Computed values

- orthorhombic Ge<sub>2</sub>SiSe<sub>6</sub> (space group #72): HSE06 hybrid DFT calculated smallest valence-to-conduction band separation at the same k-point 1.97 eV, calculated band gap including spin-orbit coupling 1.77 eV